Calculated properties

WC predicts that MoReS4 in P-6m2 has a mean density of states in a window of roughly ±0.2 eV centred on EF of 0.606 states/eV per atom.
PET-OMAD-S+D3(BJ) (machine-learned potential) predicts that MgZnO2 in P3m1 (+2% biaxial strain in the (10-10) plane, other dimensions held) has a total energy per atom referenced to zero strain of 7.955 meV/atom and a half-trace of the in-plane stress tensor (compression negative) of 5.322 GPa.